PBEsol ΔSCF on r2SCAN+rVV10 geometries predicts that a surface W atom (bonded to 10 W, and to Cl of the adsorbate; level with the adsorbate-free surface's top heavy atom; one of 3 alike) beside the adsorbed product of the step SiCl4 → SiCl3* + Cl* on clean W(110) (coverage 0.88 per nm²) (remark: its lab check passed, but had no case like this; the product may have lower forms) has an EB(W 4f7/2) (EF = 0, calibrated to one experimental line) of 31.26 eV and a W 4f7/2 core-level shift with respect to the substrate line of -0.13 eV.